Compound & Symmetry & Case & Method & Remark & Result \\
\hline
Y$_{2}$Ag$_{2}$MgGa$_{2}$ & P1, No. 1 & P1 order & r2SCAN & - & formation energy -0.4 eV/atom \\
Na$_{2}$SnSeTe & P2$_{1}$/m, No. 11 & - & PET-OMat-S (machine-learned potential) & - & formation energy -0.7 eV/atom \\
NbIr$_{2}$Al$_{5}$ & I4/mmm, No. 139 & - & RPA@r2SCAN & - & formation energy -0.7 eV/atom \\
Ti6NbAl5 & P2/m & +3% shear strain between [100] and [010] & PBEsol & - & density of states within about 0.4 eV of the Fermi energy 0.839 states/eV per atom; strain energy E$_{s}$ 4.006 meV/atom; shearing stress 2.692 GPa \\
ScPdAs$_{2}$ & P4/nmm, No. 129 & - & PET-OMat-S (machine-learned potential) & - & C44 39.19 GPa; ν (Hill average) 0.340; longitudinal wave velocity of the polycrystalline aggregate 4.462 km/s; transverse elastic wave velocity in the polycrystal 2.199 km/s; θ$_{D}$ from the mean sound velocity 280.3 K \\
Zn3STe2 & C222 & P2 order & HSE06 & - & cell volume per atom 23 Å³/atom \\
Au$_{4}$In$_{3}$Sn$_{3}$Sb$_{2}$ & R3m, No. 160 & - & HSE06 & - & calculated bandgap energy 0.0 eV \\
C2H6IBi & Pbca & - & r2SCAN+D3(BJ)-ATM & - & cell volume per atom 15 Å³/atom \\
VMnCoGe & P4mm, No. 99 & - & r2SCAN & - & formation energy 0.0 eV/atom \\
potassium hexafluoroplatinate & P$\bar{3}$m1, No. 164 & - & GW (G₀W₀@PBE) & - & calculated bandgap energy 6.6 eV \\
VRhAu & I4mm, No. 107 & - & revTPSS & doubtful: it includes the strain energy of another functional's geometry & formation energy -0.2 eV/atom \\
Ru2Co3PtAl6 & P4/mmm & - & BLYP & - & net magnetization 0.0 μB/atom \\